First-principles data

Crystal; Case; Theory; Mean distance to the nearest neighbour [Å]; Height between the outermost atoms [Å]; Distance from a replaced site to the nearest atom of the rest of the film [Å]
CaRhSn2; (001) slab, ≈15 Å thick, Sn → Ga substitution at the outermost Sn sites; DFT-PBEsol; 2.691; 13.58; 2.461